1. AlH$_6$IO$_4$ (C2/c, No. 15), substitutional Ga on the Al site (Ga$_{Al}$), 1-in-4 replacement: r2SCAN+rVV10+SOC substitution energy E$_{sub}$ 3.32 eV